Computed values

At the HISS level, a Mg3VRh4(10-10) slab [R-3m, no. 166] (3.7 Å thick film) shows an electronic DOS in a window of about ±0.2 eV centered on the Fermi energy of 0.434 states/eV per atom. According to DFT-PBEsol, a VW4Si10(010) slab [Fmmm, no. 69] (7.8 Å thick film) has an electronic DOS in a window of about ±0.2 eV centered on the Fermi energy of 0.680 states/eV per atom. According to DFT (r2SCAN), a slab cut parallel to the (110) plane of DyS (roughly 8 Å in thickness, outermost Dy sites occupied by Y) (remark: doubtful: the cell isn't fully relaxed) has an electronic DOS in a window of about ±0.2 eV centered on the Fermi energy of 0.861 states/eV per atom, a spin polarization around the Fermi energy of -69.85 % and a maximum atom-resolved spin moment of 4.586 Bohr magnetons. At the DFT (r2SCAN) level, a LaNi2GeSb(110) slab [P4/nmm, no. 129] (8.6 Å thick film) shows an electronic DOS in a window of about ±0.2 eV centered on the Fermi energy of 0.654 states/eV per atom. According to vdW-DF-cx, a MoSi2-type Au2Al(100) slab [I4/mmm, no. 139] (10.0 Å thick film) has an electronic DOS in a window of about ±0.2 eV centered on the Fermi energy of 0.337 states/eV per atom. At the DFT (r2SCAN) level, CaAu2In [P63/mmc, no. 194] shows an electronic DOS in a window of about ±0.2 eV centered on the Fermi energy of 0.368 states/eV per atom. According to WC, a slab cut parallel to the (11-20) plane of LaAuAs (slab thickness of about 9 Å, indexed in the ordered cell, Au atoms nearest the surface replaced with Cu) has an electronic DOS in a window of about ±0.2 eV centered on the Fermi energy of 0.838 states/eV per atom. According to hybrid DFT (HSE06), a Pd4Au5(010) slab [Immm, no. 71] (8.5 Å thick film) has an electronic DOS in a window of about ±0.2 eV centered on the Fermi energy of 0.463 states/eV per atom.